Calculated properties

Crystal  Symmetry  Case  Functional  Remark  Result
tetragonal CHN  I4mm  at 2 GPa  HSE06+D3  -  change in volume -17.72 %
MoO2  Pa-3  -  LDA  -  density of states within about 0.4 eV of the Fermi level 0.751 states/eV per atom; spin polarisation near the Fermi level 17.24 %; largest spin moment on one atom 1.206 μB
MgAl2SnO6  P-3m1  -  PBE0  -  calculated band gap 2.5 eV
Au9CuAg2  Cmmm  at 16 GPa  HISS  -  calculated band gap 0.0 eV
C12H4N2S2  P-1  -  HISS  -  calculated smallest direct gap 1.201 eV
C16H10ZnN4S4  C2  +2% biaxial strain in the (010) plane  r2SCAN+D3(BJ)  -  volume 12 Å³/atom
CuGeNS  R3m  -  GGA-PBEsol  doubtful: two programs disagree under PBEsol  refractive index at 589 nm 3.139; extinction coefficient at 193 nm 1.403
In3Ga3PSb5  Pm  +0.8% uniaxial strain along [001]  PET-MAD-S 1.6 (machine-learned potential)  -  volume 30 Å³/atom
Ba2SiTeSe3  P21/m  -  HSE  -  calculated band gap 2.7 eV
Al7PAs2Sb4  R3m  -  GGA-PBEsol  -  mean electron effective mass 0.13 m_e
Ni5B2  Cmmm  -  mBEEF  -  density of states within about 0.2 eV of the Fermi level 0.555 states/eV per atom; spin polarisation near the Fermi level -20.44 %; largest spin moment on one atom 0.795 μB
LiCd2GaTe4  I-4  -  MGGAC  -  hole mass (harmonic mean over directions) 0.382 m_e
Ag2Cu2Al  Imm2  -3% uniaxial strain along [100]  r²SCAN  -  density of states within about 0.2 eV of the Fermi level 0.256 states/eV per atom; uniaxial stress, positive in tension -1.401 GPa
Ba3ZnP2O  P4/mmm  at 3 GPa  GGA-PBEsol  doubtful: the gap is so narrow that the bands may be inverted  mean electron effective mass 0.38 m_e
Hf6Bi2P  P-62m  on the lattice of Ti6Bi2P  SCAN+rVV10  -  density of states within about 0.2 eV of the Fermi level 0.569 states/eV per atom
IrRhGa4  P4/mmm  -  PET-OMAD-S (machine-learned potential)  -  elastic constant C44 25.28 GPa; Poisson's ratio (Hill average) 0.406; longitudinal speed of sound in a polycrystal 4.090 km/s; transverse speed of sound in a polycrystal 1.625 km/s; elastic Debye temperature 214.2 K